DFT (r2SCAN) gives the Al_Ni substitution at the CSL Σ5 (210)[001] symmetric tilt boundary in CaF2-structured NiSi2 (one solute per 1.30 nm² of GB, occupying the most loosely packed Ni site) (remark: not checked against measurements) a solute binding energy relative to a substitutional site in bulk NiSi2, negative if bound of -1.36 eV.